DFT results

Task: estimate the r2SCAN+D3(BJ)-ATM result for the (010) face of orthorhombic Bi2 S1 Se2 (Pnma, No. 62) (6.1 Å thick film).
Answer: ionization energy 5.25 eV

Task: estimate the optB88-vdW result for a neutral Nb vacancy in Nb2Co2GaBi (I-42d) (24-atom cell) (remark: doubtful).
Answer: net spin moment of the cell 0.923 μB

Q: What does PBEsol give for the (100) surface of Ga5PSb4 (Imm2) (6.3 Å film)?
A: The electron affinity is 4.75 eV.

Q: What does HSE12s give for a neutral aluminum vacancy (next to 6 Al and 6 Hf) in trigonal Al2 C2 Hf3 V1 (P3m1, No. 156) (supercell size: 32 atoms)?
A: The density of states within about 0.4 eV of the Fermi level is 0.318 states/eV per atom, the spin polarisation near the Fermi level is -12.17 % and the largest spin moment on one atom is 1.470 μB.